At the PBE+MBD level, B$_2$H$_5$Cl (P2$_1$/m) (scheme: MBD, parts: molecules) shows a PBE+MBD volume per atom of 11.67 Å^3/atom and a PBE+MBD lattice energy of 36.1 kJ mol⁻¹.

According to PBE+MBD, AsCl$_3$ (P2$_1$2$_1$2$_1$) (scheme: MBD, parts: molecules) has a PBE+MBD volume per atom of 31.17 Å^3/atom and a PBE+MBD lattice energy of 40.4 kJ mol⁻¹.